Computed values

Crystal  Symmetry  Functional  Remark  Result
CaLaY2Te4  P4/mmm  r²SCAN+rVV10  -  principal plasma energy ratio ħω_p,mid/ħω_p,max 1; solar absorption efficiency of a flat surface 54 %; visible light transmission (VLT) at 200 nm film thickness 8 %; Q_LSP (−ε′/ε″) at 555 nm 0.00; reflectance at 555 nm 8 %; polarization contrast in reflectance at 555 nm 2 points
Ta2Zn3Al14Si  C2/m  r2SCAN  -  principal plasma energy ratio ħω_p,mid/ħω_p,max 0.93; solar absorption efficiency of a flat surface 25 %; visible light transmission (VLT) at 10 nm film thickness 8 %; Q_LSP (−ε′/ε″) at 633 nm 0.46; reflectance at 633 nm 74 %; polarization contrast in reflectance at 633 nm 4 points
Sn12Pt4Ca  Im-3  r2SCAN  -  principal plasma energy ratio ħω_p,mid/ħω_p,max 1; solar absorption efficiency of a flat surface 35 %; visible light transmission (VLT) at 10 nm film thickness 19 %; Q_LSP (−ε′/ε″) at 633 nm 0.00; reflectance at 633 nm 49 %; polarization contrast in reflectance at 633 nm 0 points
In11Li4Sb  I4/mmm  r²SCAN+rVV10  -  principal plasma energy ratio ħω_p,mid/ħω_p,max 1; solar absorption efficiency of a flat surface 15 %; visible light transmission (VLT) at 10 nm film thickness 17 %; Q_LSP (−ε′/ε″) at 532 nm 2.18; reflectance at 532 nm 85 %; polarization contrast in reflectance at 532 nm 3 points
Al3Ba  P6_3/mmc  r2SCAN  -  principal plasma energy ratio ħω_p,mid/ħω_p,max 0.37; solar absorption efficiency of a flat surface 44 %; visible light transmission (VLT) at 10 nm film thickness 26 %; Q_LSP (−ε′/ε″) at 350 nm 0.40; reflectance at 350 nm 57 %; polarization contrast in reflectance at 350 nm 15 points
Pt3S2  Immm  r²SCAN+rVV10  -  principal plasma energy ratio ħω_p,mid/ħω_p,max 0.97; solar absorption efficiency of a flat surface 51 %; visible light transmission (VLT) at 10 nm film thickness 29 %; Q_LSP (−ε′/ε″) at 633 nm 0.00; reflectance at 633 nm 46 %; polarization contrast in reflectance at 633 nm 7 points
GeSb4Te4  P-3m1  r²SCAN+D4  only rough, in a semimetal  principal plasma energy ratio ħω_p,mid/ħω_p,max 1
Ta7Ca6N14  P6_3/m  r2SCAN  -  principal plasma energy ratio ħω_p,mid/ħω_p,max 1; solar absorption efficiency of a flat surface 74 %; visible light transmission (VLT) at 200 nm film thickness 8 %; Q_LSP (−ε′/ε″) at 555 nm 0.00; reflectance at 555 nm 25 %; polarization contrast in reflectance at 555 nm 5 points
La2LiGe6  Amm2  r2SCAN  -  principal plasma energy ratio ħω_p,mid/ħω_p,max 0.90; solar absorption efficiency of a flat surface 38 %; visible light transmission (VLT) at 10 nm film thickness 34 %; Q_LSP (−ε′/ε″) at 633 nm 0.32; reflectance at 633 nm 59 %; polarization contrast in reflectance at 633 nm 31 points
Tl3TaS2  R3m  r²SCAN+rVV10  -  principal plasma energy ratio ħω_p,mid/ħω_p,max 1; solar absorption efficiency of a flat surface 35 %; visible light transmission (VLT) at 10 nm film thickness 50 %; Q_LSP (−ε′/ε″) at 633 nm 1.02; reflectance at 633 nm 58 %; polarization contrast in reflectance at 633 nm 50 points
Sc3SiN2  P6_3/mmc  r2SCAN  -  principal plasma energy ratio ħω_p,mid/ħω_p,max 1; solar absorption efficiency of a flat surface 48 %; visible light transmission (VLT) at 200 nm film thickness 0.00 %; Q_LSP (−ε′/ε″) at 555 nm 0.04; reflectance at 555 nm 45 %; polarization contrast in reflectance at 555 nm 17 points
C49 hafnium disilicide  -  r2SCAN  -  principal plasma energy ratio ħω_p,mid/ħω_p,max 0.92; solar absorption efficiency of a flat surface 46 %; visible light transmission (VLT) at 200 nm film thickness 0.00 %; Q_LSP (−ε′/ε″) at 555 nm 0.00; reflectance at 555 nm 53 %; polarization contrast in reflectance at 555 nm 4 points